DFT results

Crystal; Symmetry; Case; Functional; Remark; Result
HfGeSi4Sb8; I-4, #82; -; MACE-MPA-0 (machine-learned potential); -; average volume per atom 28 Å3/atom
Cd2MnZnTe4; Cm, #8; uniaxially strained by +2% along [100]; PBE; -; calculated band gap 0.6 eV
PbSb2Te4; -; sheet; GLLB-SC; -; calculated lowest direct band-gap energy E_dir 1.527 eV
YAl3O6; R3; +1.6% uniaxial strain along [0001]; PBEsol; doubtful; hole eff. mass (directional harmonic avg.) 2.111 m₀